* polar orthorhombic (space group No. 29) ZrO2 co-substituted with La (12.5% of cation sites) and Ge (6.25% of cation sites) plus compensating O-site vacancies (3.12% of O sites), stress-free, single Zr26La4Ge2O62 special quasirandom structure, lowest-barrier path found without constraints for polarization reversal in 32 formula units: r2SCAN+rVV10 (remark: not checked against measurements; the polar phase is strongly distorted; a more distorted form of the stress-free polar phase is lower) switching barrier 86.3 meV per formula unit
* Zn and Si co-doped wurtzite AlN (8.33% and 8.33% of cation sites, respectively), Al40Zn4Si4N48 SQS (one configuration), (0001) film strained biaxially by -2%, homogeneous +P to -P or reverse switching through the layered hexagonal structure: r2SCAN meta-GGA (remark: not checked against measurements) switching barrier 610.5 meV per formula unit, energy of the reversed state relative to the start, with the dopants left in place 0.8 meV per formula unit, spontaneous polarization (half the charge switched along c) 145.6 μC/cm²
* Y,Ta-codoped polar orthorhombic Hf0.5Zr0.5O2 (Pca2₁) with 12.5% Y and 12.5% Ta on the cation sites, zero external stress, one special quasi-random Hf12Zr12Y4Ta4O64 cell, domain-wall-free switching with interchange of the spacer and polar layers: HSE06 on r2SCAN+rVV10 geometries (remark: not checked against measurements; may be too low, as this method's own top may lie elsewhere; another path to the same state is lower) switching barrier 25.6 meV per formula unit
* polar orthorhombic (Pca21) ZrO2 with Nd on 6.25% of the cation sites and compensating vacancies on 1.56% of the O sites, stress-free, one quasi-random Zr30Nd2O63 cell, uniform polarization reversal with oxygen crossing the cation planes, through Pbcm: DFT-LDA (remark: not checked against measurements) switching barrier 126.1 meV per formula unit, energy of the reversed state relative to the start, with the dopants left in place 3.6 meV per formula unit, spontaneous polarization (half the charge switched along c) 66.0 μC/cm²
* polar o-phase (Pca21) HfO2 containing uncompensated O vacancies at a site concentration of 1.56%, (111) film at +2% biaxial strain, Hf32O63 cell, uniform polarization reversal with oxygen crossing the cation planes, through Pbcm: DFT (PBEsol) (remark: not checked against measurements) switching barrier 178.5 meV per formula unit, energy of the reversed state relative to the start, with the dopants left in place 0.2 meV per formula unit, spontaneous polarization (half the charge switched along c) 70.3 μC/cm²
* In-doped polar orthorhombic HfO2 (Pca2₁) with In on 18.8% of cation sites and charge-compensating vacancies on 4.69% of O sites, zero stress, single Hf26In6O61 SQS, homogeneous polarization switching via Pbcm, O ions crossing the cation planes: r2SCAN+rVV10 (remark: not checked against measurements) switching barrier 186.5 meV per formula unit, energy of the reversed state relative to the start, with the dopants left in place -0.8 meV per formula unit, spontaneous polarization (half the charge switched along c) 71.4 μC/cm²
* wurtzite AlN with 16.7% Sc on the cation sublattice, the Sc atoms filling neighboring basal planes in turn, stress-free Al40Sc8N48 supercell, lowest-barrier unconstrained polarization reversal pathway found in 48 f.u.: HSE06 on r2SCAN+rVV10 geometries (remark: not checked against measurements) switching barrier 73.9 meV per formula unit
* wurtzite GaN with Lu on 16.7% of the cation sites, (0001) film at 0% biaxial strain, one quasi-random Ga40Lu8N48 cell, uniform polarization reversal through the layered hexagonal structure: HSE06 on r2SCAN+rVV10 geometries (remark: not checked against measurements) switching barrier 462.5 meV per formula unit
* wz-ZnO with a cation-site Mg concentration of 33.3%, (0001) film, equibiaxial strain +3%, one SQS realization (Zn32Mg16O48), lowest unconstrained path found for polarization switching in 48 f.u.: DFT-LDA (remark: not checked against measurements) switching barrier 45.7 meV per formula unit
* Fe-doped polar orthorhombic ZrO2 (Pca2₁) with Fe on 18.8% of cation sites and charge-compensating vacancies on 4.69% of O sites, fully relaxed, one Zr26Fe6O61 SQS, uniform switching through the tetragonal P4_2/nmc structure: r2SCAN meta-GGA (remark: not checked against measurements; includes an atom's hop to another site; probably an upper bound; an electronic state is unsure) switching barrier 15.9 meV per formula unit
* polar orthorhombic (Pca21) ZrO2 with Gd on 6.25% of the cation sites and compensating vacancies on 1.56% of the O sites, (001) film at -2% biaxial strain, one quasi-random Zr30Gd2O63 cell, uniform polarization reversal with the polar and spacer layers swapping roles: r2SCAN+rVV10 (remark: not checked against measurements) switching barrier 25.4 meV per formula unit, energy of the reversed state relative to the start, with the dopants left in place 13.6 meV per formula unit, spontaneous polarization (half the charge switched along c) 52.4 μC/cm²
* wurtzite AlN with Er on 33.3% of the cation sites, stress-free, one quasi-random Al32Er16N48 cell, uniform polarization reversal through the layered hexagonal structure: DFT-LDA (remark: not checked against measurements) switching barrier 162.2 meV per formula unit, energy of the reversed state relative to the start, with the dopants left in place 1.8 meV per formula unit, spontaneous polarization (half the charge switched along c) 107.7 μC/cm²
* Mg and Ta co-doped wurtzite AlN (25% and 12.5% of cation sites, respectively), (0001) film, equibiaxial strain +1%, one SQS realization (Al30Mg12Ta6N48), lowest unconstrained path found for polarization switching in 48 f.u.: r2SCAN+rVV10 (remark: not checked against measurements) switching barrier 60.4 meV per formula unit
* Ca and Ti co-doped wurtzite GaN (12.5% and 12.5% of cation sites, respectively), unstressed, one Ga36Ca6Ti6N48 SQS, uniform polarity inversion across the flat-layer hexagonal state: DFT-LDA (remark: not checked against measurements) switching barrier 281.2 meV per formula unit, energy of the reversed state relative to the start, with the dopants left in place -2.9 meV per formula unit, spontaneous polarization (half the charge switched along c) 126.4 μC/cm²
* wurtzite GaN with Zr on 6.25% of the cation sites and compensating vacancies on 2.08% of the cation sites, stress-free, one quasi-random Ga44Zr3N48 cell, uniform polarization reversal through the layered hexagonal structure: HSE06 on r2SCAN+rVV10 geometries (remark: not checked against measurements) switching barrier 380.7 meV per formula unit
* w-ZnO with 4.17% Sc and 2.08% compensating vacancies on the cation sublattice, stress-free, single Zn45Sc2O48 special quasirandom structure, lowest-barrier path found without constraints for polarization reversal in 48 formula units: r2SCAN meta-GGA (remark: not checked against measurements) switching barrier 48.1 meV per formula unit